First-principles data

PtIr$_3$La$_2$Si$_4$ (space group P-4m2, #115) by r²SCAN => reflectance at 450 nm 36 %, reflectance at 550 nm 44 %, reflectance at 633 nm 54 %, reflectance at 650 nm 57 %
ZrInF$_5$ (space group C2/c, #15) by r²SCAN => F 2p orbital occupancy per atom 5.5, DOS-weighted average of E − E$_{VBM}$ over occupied F 2p states -4.65 eV
Au$_{10}$Cu$_2$La (space group Fmmm, #69) by r²SCAN => mean atomic volume 18.2 Å^3/atom
Ir$_4$MgCa (space group F-43m, #216) by r²SCAN => Fermi-level density of states 0.55 per eV per atom